First-principles data

When Br substituting for F in K2TlGaF6 in R-3 (1 in 18) is calculated with DFT (LDA) (remark: doubtful: it includes the strain energy of another functional's geometry), the substitution energy is 2.3 eV. We ran WC on Zr2Ru3NiGe3 in Amm2, No. 38 and found that its electronic DOS in a window of about ±0.4 eV centered on the Fermi energy is 0.662 states/eV per atom.